When ordered PbS0.75Te0.25 (space group C2/m) (+0.75% axial strain in the [100] direction) is calculated with CHGNet 0.3.0 (machine-learned potential), the volume is 29.3 Å³/atom. We ran optB88-vdW on InPTe (space group C2/m) and found that its formation energy is -0.07 eV/atom. When NiCoFe2 (space group P4/mmm) ((110) in-plane biaxial strain of -1.5%) is calculated with LDA (VWN), the net magnetic moment is 1.89 μB/atom. We ran DFT-r2SCAN on AlGaBAs2P (space group P1) (P1 ordering, 50% unlike pairs) and found that its volume is 18.8 Å³/atom. We ran r2SCAN+rVV10 on CuRh (space group I41/amd) and found that its density of states within about 0.2 eV of the Fermi level is 1.245 states/eV per atom and its mean Fermi velocity is 2.199 10⁵ m/s. When Ag3In2 (space group P-3m1) is calculated with MS0, the volume is 20.7 Å³/atom. When InAl3Ru2Ag (space group Amm2) is calculated with DFT-PBEsol, the density of states within about 0.4 eV of the Fermi level is 0.426 states/eV per atom. We ran DFT-HSE06 on Sn2Au2YCa (space group P-3m1) and found that its density of states within about 0.2 eV of the Fermi level is 0.396 states/eV per atom.